Simulation summary

1. CdZnHgMgS4 in Cm: HSE06 (remark: doubtful: it includes the strain energy of another functional's geometry) alloy formation enthalpy from the Cm parent compounds Hg2ZnCdS4 and Mg2ZnCdS4 -3.648 meV atom⁻¹